DFT (r2SCAN) run on ordered BeSn0.5Si0.5Sb2 in I-4 finished: volume = 26.5 Å³ per atom
DFT-PBEsol run on PtCu3Al in R3m, neutral platinum-on-aluminum antisite (Pt_Al), 35-atom cell finished: density of states within about 0.4 eV of the Fermi level = 0.366 states/eV per atom
SCAN run on ZnCdGe2O6 in R3 finished: hole mass (harmonic mean over directions) = 1.892 m_e
HISS run on perovskite InCrO3 (remark: not the ground state) finished: calculated band gap = 4.05 eV
DFT (LDA) run on CaGa2SiN4 in I-42m, (100) slab, 7.4 Å film (remark: doubtful: it includes the strain energy of another functional's geometry) finished: surface energy = 2.69 J/m²
DFT-PBEsol run on Ni6Zn2N in Fm-3m finished: formation energy = -0.23 eV per atom
HISS run on TaNbCrFe in P4mm finished: net magnetic moment = 0.32 μB per atom
HISS run on ordered PbS0.2Se0.4Te0.4 in I4mm, (010) slab, 9.3 Å film finished: calculated smallest direct gap = 1.265 eV